First-principles data

compound & system & functional & remark & harmonic wavenumber [cm-1] & harmonic wavenumber with D in place of H [cm-1] \\
\hline
adsorbate-free Si(001)-(2x1) & band of the rock of AsH2 bonded to Si (one mode per cell) at the reacting site after the step AsH3(g) → AsH2* + H* (at the two atoms of one dimer (bare Si and bare Ge)), computational cell 2.4 nm² in area & r2SCAN+rVV10 & the product may have lower forms & 632 & 465 \\
alpha-cristobalite SiO$_{2}$ (101) surface carrying 4.9 × 10¹⁴ single silanols/cm² & band of the bend of OH bonded to Si (the 3rd highest in wavenumber of 3 such; one mode per cell) at the reacting site after the step O-SiH2I* + H2O → O-SiH2(OH)* + HI (earlier: SiH2I2 binds at O-H and loses I as HI), computational cell 1.6 nm² in area & r2SCAN+rVV10 & such values missed their lab check in r2SCAN+rVV10; the product may have lower forms & 912 & 662 \\